Crystal  Symmetry  System  Method  Remark  Hf-177 isotropic HFCC [MHz]  ¹⁷⁷Hf dipolar HFC A_dip (A∥ = A_iso + 2A_dip) [MHz]
monoclinic HfO2  #14  nearest-neighbor Al_Hf–In_Hf pair, charge -1, spin 1/2, about C1 symmetry, nucleus: Hf with 7 O at 2.03 to 2.29 Å, 2.13 Å from the atom with the most spin  r²SCAN on HSE06 geometries  this charge is never the stable one; the isotropic part lacks core polarization  -22.0  0.71